r2SCAN with HSE06 band edges predicts that an iridium vacancy in ternary skutterudite Ge3Ir2S3 (18f site at (0.0, 0.5, 0.75), most favorable growth conditions for the defect) (remark: further charges may be stable) has a defect formation enthalpy with the Fermi energy at midgap of 2.08 eV.
HSE gives a random mixed crystal of V0.5Ti0.5O2 [#51] (remark: The cell didn't keep the structure that is given, since the atoms of one kind of site moved 0.16 Å together, so its values are those of a distorted form) a computed band gap of 2.03 eV.